DFT results

The etch step (*Si)2(*SiH)Si• + SF6(g) → (*Si)2(*SiH)SiF + SF5(g) (the dangling bond taking F from SF6) on hydrogen-passivated Si(100)-2×1 surface with one hydrogen atom on each dimer atom (simulation box with 1.18 nm² in-plane area) was studied in r²SCAN+rVV10 (remark: this method missed its lab check on barriers; semilocal DFT tends to lower or remove radicals' barriers), where its activation barrier (from the adsorbed state) equals 0.40 eV, its transition-state energy (relative to the separated reactants) equals 0.16 eV, its reverse barrier (from the adsorbed products) equals 1.97 eV and its overall barrier (largest rise from any state to a later one, desorption included) equals 0.40 eV. The reaction Br* + H* → HBr(g) (recombinative desorption) at two top atoms that face each other across a trough (Ge-Br and Ge-H) on Ge(110) with H termination away from the reaction site (slab model with a 1.36 nm² lateral cell) was studied in RPBE//r²SCAN+rVV10 (remark: r2SCAN+rVV10 missed its lab check on barriers; no saddle was found), where its activation barrier equals 1.89 eV and its overall barrier (largest rise from any state to a later one, desorption included) equals 1.93 eV. The reaction O-TaCl2(OH)2* + H2O → O-TaCl(OH)3* + HCl (co-reactant's ligand exchange; following O-H* + TaCl5 → O-TaCl4* + HCl and then O-TaCl4* + H2O → O-TaCl3(OH)* + HCl and then O-TaCl3(OH)* + H2O → O-TaCl2(OH)2* + HCl; the grafted Ta is bonded to one O and one OH of the surface) on α-cristobalite SiO2(101) with 4.9 single silanols per nm² (1.63 nm² cell) was studied in HSE06-D3(BJ)//r²SCAN+rVV10 (remark: r2SCAN+rVV10 missed its lab check on barriers; the saddle may be that of another motion), where its activation barrier (from the adsorbed state) equals 0.85 eV, its transition-state energy (relative to the separated reactants) equals 0.04 eV, its reverse barrier (from the adsorbed products) equals 0.04 eV and its overall barrier (largest rise from any state to a later one, desorption included) equals 1.37 eV. Within r²SCAN+rVV10, the reaction Al-O + NH3 → Al-NH2 + H-O of one molecule with one Al-O bond in non-crystalline Al3O3N (at the bond with the lowest-energy activated complex found) (remark: barely checked against measurements; a learned potential made the glass; probably about 0.2 eV too low, to judge by coupled cluster on molecules; the search is unsure in glasses with a metal; the attacked bond doesn't fully break; a higher saddle may lie on the way; includes the molecule's move from another atom, where it may react more easily) is found to have an activation barrier (from the molecule's lowest state beside the bond) of 0.59 eV.